Within DFT-PBEsol, ZrO2 + 12.5 at.% Ga + 12.5 at.% Nb (cation basis), orthorhombic Pbca, antipolar (stress-free, one quasi-random Zr24Ga4Nb4O64 cell) (remark: not checked against measurements) is found to have a pseudocubic lattice parameter, shortest axis of 4.970 Å, an intermediate pseudocubic lattice parameter of 5.030 Å and a longest pseudocubic lattice parameter of 5.195 Å. Within DFT-r2SCAN, Hf0.5Zr0.5O2 + 3.12 at.% Ga + 3.12 at.% Ta (cation basis), orthorhombic Pbca, antipolar (stress-free, one quasi-random Hf15Zr15GaTaO64 cell) (remark: not checked against measurements) is found to have a pseudocubic lattice parameter, shortest axis of 5.016 Å, an intermediate pseudocubic lattice parameter of 5.070 Å and a longest pseudocubic lattice parameter of 5.233 Å. Within r2SCAN+rVV10, monoclinic (P21/c) Hf0.5Zr0.5O2 with Y on 12.5% of the cation sites and compensating vacancies on 3.12% of the O sites (clamped to the polar phase's (111) plane at +2% biaxial strain, in its own lowest orientation, one quasi-random Hf14Zr14Y4O62 cell) (remark: not checked against measurements) is found to have a pseudocubic lattice parameter, shortest axis of 5.018 Å, an intermediate pseudocubic lattice parameter of 5.147 Å and a longest pseudocubic lattice parameter of 5.337 Å. defective monoclinic ZrO2 (P21/c) containing non-charge-compensated O vacancies, 3.12% of O sites (clamped to the polar phase's (001) plane at -2% biaxial strain, in its own lowest orientation, Zr32O62 cell) was studied in DFT-r2SCAN (remark: not checked against measurements), where its pseudocubic lattice parameter, shortest axis equals 4.972 Å, its intermediate pseudocubic lattice parameter equals 5.177 Å and its longest pseudocubic lattice parameter equals 5.390 Å. HfO2 in the monoclinic P21/c phase with cation-site fractions of 12.5% Al and 6.25% Ce and a compensating O-site vacancy fraction of 3.12% (stress-free, one quasi-random Hf26Al4Ce2O62 cell) was studied in DFT (LDA) (remark: not checked against measurements), where its pseudocubic lattice parameter, shortest axis equals 5.039 Å, its intermediate pseudocubic lattice parameter equals 5.087 Å and its longest pseudocubic lattice parameter equals 5.227 Å. monoclinic (P21/c) ZrO2 with Ca on 3.12% of the cation sites and compensating vacancies on 1.56% of the O sites (clamped to the polar phase's (001) plane at +1% biaxial strain, in its own lowest orientation, one quasi-random Zr31CaO63 cell) was studied in DFT (LDA) (remark: not checked against measurements), where its pseudocubic lattice parameter, shortest axis equals 5.070 Å, its intermediate pseudocubic lattice parameter equals 5.210 Å and its longest pseudocubic lattice parameter equals 5.266 Å. P21/c HfO2 with 6.25% of the cations replaced by Al, charge-balanced by O vacancies at 1.56% site concentration (clamped to the polar phase's (111) plane at +3% biaxial strain, in its own lowest orientation, one quasi-random Hf30Al2O63 cell) was studied in r2SCAN+rVV10 (remark: not checked against measurements), where its pseudocubic lattice parameter, shortest axis equals 4.957 Å, its intermediate pseudocubic lattice parameter equals 5.120 Å and its longest pseudocubic lattice parameter equals 5.278 Å. Within DFT-r2SCAN, silicon-doped HfO2, orthorhombic, space group Pbcn (No. 60), 6.25% cation-site doping (clamped to the polar phase's (001) plane at -3% biaxial strain, in its own lowest orientation, one quasi-random Hf30Si2O64 cell) (remark: not checked against measurements) is found to have a pseudocubic lattice parameter, shortest axis of 4.847 Å, an intermediate pseudocubic lattice parameter of 5.139 Å and a longest pseudocubic lattice parameter of 5.694 Å. antipolar orthorhombic (Pbca) HfO2 with Y on 6.25% of the cation sites and compensating vacancies on 1.56% of the O sites (stress-free, one quasi-random Hf30Y2O63 cell) was studied in r2SCAN+rVV10, where its pseudocubic lattice parameter, shortest axis equals 5.023 Å, its intermediate pseudocubic lattice parameter equals 5.069 Å and its longest pseudocubic lattice parameter equals 5.234 Å. Within DFT (LDA), P21/c ZrO2 with 6.25% of the cations replaced by Al, charge-balanced by O vacancies at 1.56% site concentration (clamped to the polar phase's (001) plane at -2% biaxial strain, in its own lowest orientation, one quasi-random Zr30Al2O63 cell) (remark: not checked against measurements) is found to have a pseudocubic lattice parameter, shortest axis of 4.900 Å, an intermediate pseudocubic lattice parameter of 5.086 Å and a longest pseudocubic lattice parameter of 5.314 Å. Al-doped monoclinic ZrO2 (P21/c) with 6.25% of cation sites doped, charge-compensating O vacancies on 1.56% of O sites and uncompensated O vacancies on a further 3.12% (stress-free, one quasi-random Zr30Al2O61 cell) was studied in r2SCAN+rVV10 (remark: not checked against measurements), where its pseudocubic lattice parameter, shortest axis equals 5.120 Å, its intermediate pseudocubic lattice parameter equals 5.189 Å and its longest pseudocubic lattice parameter equals 5.271 Å. Within DFT-PBEsol, charge-compensated Ca-doped tetragonal Hf0.5Zr0.5O2 (P42/nmc) with Ca on 3.12% of cation sites and vacancies on 1.56% of O sites (clamped to the polar phase's (111) plane at +2% biaxial strain, in its own lowest orientation, one quasi-random Zr16Hf15CaO63 cell) (remark: not checked against measurements; the tetragonal cell is distorted, and is tetragonal only on average) is found to have a pseudocubic lattice parameter, shortest axis of 5.091 Å, an intermediate pseudocubic lattice parameter of 5.092 Å and a longest pseudocubic lattice parameter of 5.214 Å. Within r2SCAN+rVV10, HfO2 in the monoclinic P21/c phase with cation-site fractions of 3.12% La and 3.12% Gd and a compensating O-site vacancy fraction of 1.56% (stress-free, one quasi-random Hf30LaGdO63 cell) (remark: not checked against measurements) is found to have a pseudocubic lattice parameter, shortest axis of 5.112 Å, an intermediate pseudocubic lattice parameter of 5.215 Å and a longest pseudocubic lattice parameter of 5.278 Å. Within DFT (LDA), antipolar o-Hf0.5Zr0.5O2 (Pbca) doped with 12.5 cat.% La and with F on 6.25% of the anion sites (stress-free, one quasi-random Hf14Zr14La4O60F4 cell) (remark: not checked against measurements) is found to have a pseudocubic lattice parameter, shortest axis of 5.065 Å, an intermediate pseudocubic lattice parameter of 5.118 Å and a longest pseudocubic lattice parameter of 5.248 Å. Within DFT-r2SCAN, Ti:HfO2 in the antipolar Pbca phase, 6.25 cation% Ti (clamped to the polar phase's (111) plane at -1% biaxial strain, in its own lowest orientation, one quasi-random Hf30Ti2O64 cell) (remark: not checked against measurements) is found to have a pseudocubic lattice parameter, shortest axis of 4.975 Å, an intermediate pseudocubic lattice parameter of 5.033 Å and a longest pseudocubic lattice parameter of 5.205 Å. Within DFT-PBEsol, Hf0.5Zr0.5O2 + 6.25 at.% Ca + 12.5 at.% Nb (cation basis), orthorhombic Pbca, antipolar (stress-free, one quasi-random Hf13Zr13Nb4Ca2O64 cell) (remark: not checked against measurements) is found to have a pseudocubic lattice parameter, shortest axis of 5.002 Å, an intermediate pseudocubic lattice parameter of 5.063 Å and a longest pseudocubic lattice parameter of 5.233 Å. aluminum and tungsten co-doped tetragonal-phase ZrO2 (P42/nmc), at 12.5% and 6.25% of cation sites, respectively (stress-free, one quasi-random Zr26Al4W2O64 cell) was studied in DFT-HSE06 (remark: not checked against measurements; the tetragonal cell is distorted, and is tetragonal only on average), where its pseudocubic lattice parameter, shortest axis equals 5.032 Å, its intermediate pseudocubic lattice parameter equals 5.053 Å and its longest pseudocubic lattice parameter equals 5.235 Å. P42/nmc ZrO2 containing 3.12 cation% Ge and non-compensating O vacancies on 1.56% of the O sublattice (stress-free, one quasi-random Zr31GeO63 cell) was studied in DFT (LDA) (remark: not checked against measurements), where its pseudocubic lattice parameter, shortest axis equals 5.032 Å, its intermediate pseudocubic lattice parameter equals 5.032 Å and its longest pseudocubic lattice parameter equals 5.099 Å. Within DFT-HSE06, m-phase ZrO2 (P21/c) containing gallium at 6.25% and vanadium at 6.25% of all cations (stress-free, one quasi-random Zr28Ga2V2O64 cell) (remark: not checked against measurements) is found to have a pseudocubic lattice parameter, shortest axis of 5.119 Å, an intermediate pseudocubic lattice parameter of 5.133 Å and a longest pseudocubic lattice parameter of 5.355 Å. t-phase Hf0.5Zr0.5O2 (space group P42/nmc) with 6.25 cation% Ce (clamped to the polar phase's (111) plane at -2% biaxial strain, in its own lowest orientation, one quasi-random Hf15Zr15Ce2O64 cell) was studied in DFT-r2SCAN (remark: not checked against measurements; the tetragonal cell is distorted, and is tetragonal only on average), where its pseudocubic lattice parameter, shortest axis equals 5.146 Å, its intermediate pseudocubic lattice parameter equals 5.154 Å and its longest pseudocubic lattice parameter equals 5.321 Å. Within DFT-HSE06, (Y,Ga):ZrO2, tetragonal P42/nmc, 6.25% Y plus 6.25% Ga cation-site substitution with compensating vacancies on 3.12% of O sites (stress-free, one quasi-random Zr28Y2Ga2O62 cell) (remark: not checked against measurements) is found to have a pseudocubic lattice parameter, shortest axis of 5.083 Å, an intermediate pseudocubic lattice parameter of 5.122 Å and a longest pseudocubic lattice parameter of 5.125 Å. Within DFT-r2SCAN, O-deficient, N-doped monoclinic HfO2 (P21/c), 3.12% of anion sites holding N and 1.56% of O sites empty for charge neutrality (clamped to the polar phase's (111) plane at -2% biaxial strain, in its own lowest orientation, Hf32O61N2 cell) (remark: not checked against measurements; the monoclinic phase is strongly distorted) is found to have a pseudocubic lattice parameter, shortest axis of 5.041 Å, an intermediate pseudocubic lattice parameter of 5.148 Å and a longest pseudocubic lattice parameter of 5.346 Å. Within r2SCAN+rVV10, Hf0.5Zr0.5O2 in the tetragonal P42/nmc phase with 9.38% anion-site N substitution and compensating vacancies on 4.69% of the O sites (stress-free, one quasi-random Hf16Zr16O55N6 cell) (remark: not checked against measurements) is found to have a pseudocubic lattice parameter, shortest axis of 5.071 Å, an intermediate pseudocubic lattice parameter of 5.078 Å and a longest pseudocubic lattice parameter of 5.133 Å. Within DFT-PBEsol, P21/c Hf0.5Zr0.5O2 with 18.8% of the cations replaced by Eu, charge-balanced by O vacancies at 4.69% site concentration (stress-free, one quasi-random Hf13Zr13Eu6O61 cell) (remark: not checked against measurements) is found to have a pseudocubic lattice parameter, shortest axis of 5.201 Å, an intermediate pseudocubic lattice parameter of 5.227 Å and a longest pseudocubic lattice parameter of 5.338 Å. Within DFT-PBEsol, antipolar orthorhombic (Pbca) ZrO2 with Ti on 37.5% of the cation sites (stress-free, one quasi-random Zr20Ti12O64 cell) (remark: not checked against measurements) is found to have a pseudocubic lattice parameter, shortest axis of 4.892 Å, an intermediate pseudocubic lattice parameter of 4.969 Å and a longest pseudocubic lattice parameter of 5.140 Å. Within r2SCAN+rVV10, t-phase ZrO2 (space group P42/nmc) with 12.5 cation% Ce (clamped to the polar phase's (001) plane at 0% biaxial strain, in its own lowest orientation, one quasi-random Zr28Ce4O64 cell) (remark: not checked against measurements) is found to have a pseudocubic lattice parameter, shortest axis of 5.112 Å, an intermediate pseudocubic lattice parameter of 5.120 Å and a longest pseudocubic lattice parameter of 5.307 Å. Within DFT (LDA), tetragonal (P42/nmc) Hf0.5Zr0.5O2 with Gd on 6.25% of the cation sites, Sc on 6.25% of the cation sites and compensating vacancies on 3.12% of the O sites (stress-free, one quasi-random Hf14Zr14Gd2Sc2O62 cell) (remark: not checked against measurements) is found to have a pseudocubic lattice parameter, shortest axis of 5.040 Å, an intermediate pseudocubic lattice parameter of 5.041 Å and a longest pseudocubic lattice parameter of 5.083 Å. tetragonal (P42/nmc) ZrO2 with Si on 6.25% of the cation sites (clamped to the polar phase's (001) plane at +2% biaxial strain, in its own lowest orientation, one quasi-random Zr30Si2O64 cell) was studied in r2SCAN+rVV10 (remark: not checked against measurements; the tetragonal cell is distorted, and is tetragonal only on average), where its pseudocubic lattice parameter, shortest axis equals 5.009 Å, its intermediate pseudocubic lattice parameter equals 5.150 Å and its longest pseudocubic lattice parameter equals 5.412 Å. Within DFT (LDA), vacancy-containing HfO2, antipolar o-phase (Pbca), 3.12% of O lattice sites unoccupied without compensation (clamped to the polar phase's (001) plane at 0% biaxial strain, in its own lowest orientation, Hf32O62 cell) (remark: not checked against measurements) is found to have a pseudocubic lattice parameter, shortest axis of 4.947 Å, an intermediate pseudocubic lattice parameter of 4.974 Å and a longest pseudocubic lattice parameter of 5.182 Å. Within r2SCAN+rVV10, Co:HfO2 in the non-polar Pbcn phase, with Co on 6.25% of cation sites and compensating V_O on 3.12% of O sites (stress-free, one quasi-random Hf30Co2O62 cell) (remark: not checked against measurements) is found to have a pseudocubic lattice parameter, shortest axis of 4.899 Å, an intermediate pseudocubic lattice parameter of 5.205 Å and a longest pseudocubic lattice parameter of 5.693 Å. the tetragonal (P42/nmc) phase of HfO2 with cation-site Al on 6.25% of cation sites and anion-site F on 3.12% of anion sites (stress-free, one quasi-random Hf30Al2O62F2 cell) was studied in r2SCAN+rVV10 (remark: not checked against measurements), where its pseudocubic lattice parameter, shortest axis equals 5.033 Å, its intermediate pseudocubic lattice parameter equals 5.042 Å and its longest pseudocubic lattice parameter equals 5.185 Å. charge-compensated Mg-doped tetragonal ZrO2 (P42/nmc) with Mg on 6.25% of cation sites and vacancies on 3.12% of O sites (stress-free, one quasi-random Zr30Mg2O62 cell) was studied in DFT-PBEsol (remark: not checked against measurements), where its pseudocubic lattice parameter, shortest axis equals 5.067 Å, its intermediate pseudocubic lattice parameter equals 5.071 Å and its longest pseudocubic lattice parameter equals 5.145 Å.